Computed values

Task: estimate the PBEsol on r2SCAN+rVV10 geometries result for a free-standing (-111) film of 5 cation layers cut from monoclinic (P21/c) ZrO2 (with 3 HCl taken up on each face per 44 Å² cell) (remark: not checked against measurements).
Answer: specific surface energy (mean of both faces, relative to the crystal and free HCl at 0 K) -0.34 J/m^2, energy measured from the monoclinic (P21/c) bulk and a reservoir of free HCl at 0 K -95.4 meV per cation and reaction energy per HCl taken up by the bare film (negative if exothermic) -1.317 eV